Hf4ZrSc3Si4Ge4 (space group Cm) by LDA (remark: doubtful: it includes the strain energy of another functional's geometry) -> energy of mixing from HfZrSiGe and HfScSiGe in the Pmn21 structure 0.062 meV/atom